Calculated properties

When the reaction MoCp2* → Mo(cyclo[CCHCHCHCH])(Cp)* + H* on Mo(111) is calculated with optB88-vdW//rev-vdW-DF2 (remark: this method puts whole depositions too far uphill), the surface reaction energy ΔE, each adsorbate in its own cell is -0.19 eV.

We ran RPBE//rev-vdW-DF2 on the reaction cyclo[C(CH3)(SiI2)CHCHCHCH]* → cyclo[C(CH3)(SiI)CHCHCHCH]* + I* on Si-terminated PtSi(011) (axes b < a < c) (remark: not checked against measurements) and found that its surface reaction energy ΔE, each adsorbate in its own cell is -0.36 eV.

We ran ωB97M-V//r2SCAN+rVV10 on the reaction N-H* + HfCl4 → N-HfCl3* + HCl at a full inhibitor layer of dichlorodimethylsilane (bound by SiMe2Cl2 + H* → SiC2H6Cl* + HCl; 2.6 per nm²), less one molecule per cell, on a-Si3N4 with an areal density of 4.3 per nm² for NH2 and 4.3 per nm² for NH (A = 1.16 nm² per cell) (remark: not checked against measurements; its edge-sharing tetrahedra may be unusually reactive; one patch of a glass that a learned potential made; the slab has a lower form) and found that its reaction energy from the separated reactants to the separated products is -0.30 eV.

We ran rev-vdW-DF2//r2SCAN+rVV10 on the reaction C4H9S* + NH3 → BuSH + NH2* at a full inhibitor layer of butanethiol (bound by BuSH → C4H9S* + ½ H2; 5.7 per nm²) on clean (0001) surface of ruthenium (A = 1.57 nm² per cell) (remark: r2SCAN+rVV10 missed its lab check on layers' densities and losses) and found that its ΔE_rxn (separated reactants → adsorbed products) is 0.96 eV, its reaction energy from the separated reactants to the separated products is 1.71 eV and its gaseous product desorption energy is 0.75 eV.

When cyclo[CCCH2CHCCHCHCH2]* → cyclo[CCCH2CHCCCHCH2]* + H* on Rh(211) is calculated with RPBE//rev-vdW-DF2 (remark: not checked against measurements), the surface reaction energy ΔE, each adsorbate in its own cell is -0.32 eV.

When the reaction O-H* + O-GaMe2* → (O)2GaMe* + CH4 (later ligand exchange; following O-H* + GaMe3 → O-GaMe2* + CH4; the grafted Ga is bonded to one O and one OH of the surface) on hydroxylated beta-Ga2O3 (010) surface with 5.8 terminal and 5.8 bridging OH groups per square nanometre (A = 1.37 nm² per surface cell) is calculated with HSE06-D3(BJ)//r2SCAN+rVV10 (remark: not checked against measurements), the ΔE to the non-interacting products (reaction energy) is -0.15 eV, the energy change of reaction to the separated products at the most favorable site identified is -0.35 eV, the reaction energy with products still adsorbed is -0.45 eV and the ΔE_des of the gaseous product is 0.29 eV.

We ran optB88-vdW//rev-vdW-DF2 on the elementary step *Al(Me-amd)(C2H5) → *Al(Me-amd) + *C2H5 over Al/Sc-terminated Al3Sc(111) (Me-amd: N,N'-dimethylacetamidinate) (remark: this method puts whole depositions too far uphill) and found that its surface reaction energy ΔE, each adsorbate in its own cell is 0.40 eV.

We ran RPBE//rev-vdW-DF2 on the dissociation step *BHN(CH3)2 → *N(CH3)2 + *BH on the (110) facet of W (remark: not checked against measurements) and found that its surface reaction energy ΔE, each adsorbate in its own cell is 0.43 eV.